Computed values

## Ni2Si (dinickel silicide) (Pnma), structure type Co2Si, b < a < c, shear plane (101), shear direction [010], all other σ_ij = 0
r2SCAN results
lowest zone-center optical phonon frequency at 17.5% shear strain (negative if imaginary): 2.53 THz

## 2H-MoS2 (P63/mmc), Cl on S's site, net spin 0 μB at charge +1 and 1 μB at charge 0
DD-r²SCAN + one-dimensional multiphonon theory with HSE06 coupling results
remark: other routes probably dominate; such values missed their lab check badly, and real capture can be far faster
direct multiphonon hole capture cross-section at 300 K, charge state 0: 3.6e-20 cm²

## an O vacancy with added 2 H near the interface of SiO2 on Si0.75Ge0.25(001) strained to Si, 0.3 Å into the Si0.75Ge0.25 from interface 1
TASK results
remark: one site in one model; one charge is only metastable; the same calculation in HSE06 missed its lab check
defect transition level (+2/0) above E_V of Si0.75Ge0.25: -1.16 eV
defect transition level (+1/0) above E_V of Si0.75Ge0.25: -2.64 eV

## amorphous In-Zn mixed oxide with a molar In-to-Zn ratio of 2:1, H atom (neighbours In at 1.74 Å (which has 3 O), In at 2.30 Å (4 O); nearest O at 2.74 and 2.82 Å) at an O vacancy holding one H (charge -1; as H on metal; the missing O was bonded to 3 In; nearest metals In at 1.8 Å, In at 2.1 Å, In at 2.7 Å, In at 3.5 Å and In at 3.6 Å)
HSE06 on r²SCAN geometries results
remark: such values missed their lab check, which had only other elements; a learned potential made the glass; it may ionize in a larger cell; metals trap two of the electrons, and in HSE06 such forms are almost never as stable as charge +1
²H C_Q: 0.067 MHz
EFG asymmetry parameter η: 0.08

## α-quartz SiO2(10-10) with 7.6 vicinal silanols per nm², reaction O-H* + SiMe3(NMe2) → O-SiMe3* + HNMe2 (first ligand exchange), 1.31 nm² cell
ωB97M-V//r²SCAN+rVV10 results
remark: r2SCAN+rVV10 missed its lab check on barriers; a barrierless path may exist; a higher saddle may lie on the way; a lower path may exist; other bonds change too; the saddle covers only a later part of the step; the saddle covers only part of the step
E_b,rev referenced to the adsorbed products: 1.58 eV

## reaction of WCl6 with CH3SH to form W(CH3S)Cl5 and HCl in the gas phase
PBE0-D3(BJ)//ωB97X-D3(BJ) results
remark: the same calculation in ωB97M-V missed its lab check on transition metals' reaction enthalpies
heat of reaction ΔH at 298 K: -1.6 kJ/mol

## Hf (hafnium) (P6_3/mmc), F bound to a monovacancy, vacancies in thermal equilibrium, HF and H2 partial pressures of 1 bar each, neglecting compound formation
r²SCAN+rVV10 on rescaled r²SCAN geometries results
remark: not checked against measurements
log₁₀ c_eq (dissolved F atoms per host atom, T = 100 °C): -12.8
log₁₀ c_eq (dissolved F atoms per host atom, T = 400 °C): -8.7
log₁₀ c_eq (dissolved F atoms per host atom, T = 800 °C): -6.7

## β-Si3N4(0001) covered with NH2 (6.0 nm⁻²) and NH (6.0 nm⁻²), band of the antisymmetric Si-N stretch of NH bonded to two Si (one mode per cell) at the reacting site after the step N-H* + MoCl5 → N-MoCl4* + HCl, A_cell = 1.5 nm²
PBEsol results
remark: not checked against measurements; other bonds also changed, which the equation doesn't show; the product may have lower forms; less sure, as it couples to atoms that were held
infrared intensity I_⊥ (per cell, field perpendicular to the surface plane): 0.1 km/mol